First-principles data

compound; symmetry; functional; result
trigonal Sn₂(BO₃)Cl; P321, No. 150; DFT (r2SCAN); formation energy per atom -1.8 eV/atom
PrAgSn; P63mc; r2SCAN, at 300 K with vibrations; vibrationally corrected r²SCAN volume at 300 K 26.20 Å³/atom
monoclinic LaBiNb₂O₈; C2, No. 5; DFT (r2SCAN); "pressure derivative of the highest zone-centre vibrational frequency 1.17 cm⁻¹ per GPa; Grüneisen parameter γ of the highest Γ-point mode 0.19; Raman pressure coefficient ∂ω/∂p (highest-frequency Raman line) 1.17 cm⁻¹ per GPa; lowest mode Grüneisen parameter among Γ-point phonons above 50 cm⁻¹ -0.13; hydrostatic bulk modulus 126 GPa; highest zone-centre vibrational wavenumber excluding the longitudinal-optical (LO) shift 776 cm-1"
tetragonal AcNiGe₃; I4mm, No. 107; DFT (r2SCAN); formation energy per atom -0.6 eV/atom